DFT results

- monoclinic Ni7Rh3 [C2/m, #12]: GGA-PBEsol shortest distance from Rh to its first shell of neighbours 2.493 Å, longest distance from Rh to its first shell of neighbours 2.578 Å
- cubic MnPbNaH6 [F-43m, #216]: BEEF-vdW volume 11.2 Å³/atom
- ScTeCl, ultrathin sheet: r2SCAN meta-GGA mean distance to the nearest neighbour 2.748 Å, height between the outermost atoms 3.135 Å, lattice constant a 3.944 Å, mean distance from the Sc site to its 6 nearest neighbours 2.766 Å
- Cs2AgAuTe2 [P-6m2]: r2SCAN meta-GGA shear modulus (Hill average) 14.12 GPa, Young's modulus (Hill average) 36.19 GPa, elastic constant C11 62.60 GPa, elastic constant C12 33.29 GPa, elastic constant C13 11.20 GPa, elastic constant C33 33.75 GPa
- cubic CuCoIrW [F-43m, #216]: DFT-LDA (remark: doubtful) net magnetic moment 0.21 μB/atom
- rhombohedral Ge3ZnS4 [R-3m, #166], on the lattice of Sn3ZnS4: r2SCAN meta-GGA mean distance to the nearest neighbour 2.795 Å, mean distance from the Ge site to its 6 nearest neighbours 2.850 Å
- BaPb3S4 [P4/mmm]: r2SCAN meta-GGA volume 28.4 Å³/atom
- GaAl3P3Bi [R3m]: HSE06 hybrid DFT mean electron effective mass 0.24 m_e
- Rh3Cd2In [P4/mmm]: SevenNet-0 (machine-learned potential) (remark: without LO-TO splitting) highest zone-center phonon frequency 158 cm-1
- orthorhombic CoFeSi [Pnma, #62], at 2.5 GPa: HSE06 hybrid DFT theoretical band gap 0.00 eV
- monoclinic Mn4Co3Fe2 [C2/m, #12]: SevenNet-0 (machine-learned potential) shear modulus (Hill average) 84.92 GPa, Young's modulus (Hill average) 224.1 GPa, Poisson's ratio (Hill average) 0.319, longitudinal speed of sound in a polycrystal 6.010 km/s, transverse speed of sound in a polycrystal 3.096 km/s, elastic Debye temperature 470.1 K
- tetragonal CdNi8 [I4/mmm, #139]: r2SCAN meta-GGA net magnetic moment 0.57 μB/atom